First-principles data

We ran r2SCAN molecular dynamics on one impact of a neutral 50 eV Ar atom on bare Si(100)-p(2×2) surface with asymmetric dimers (normal incidence aimed 1.31 Å from one Si and 0.90 Å from another, these lying 0.7 Å and 1.4 Å below the top respectively, slab at 0 K, host's highest atom as depth zero with negative values above it) (remark: one trajectory, not a mean) and found that its gain in potential energy (at 349.7 fs) is 25.69 eV.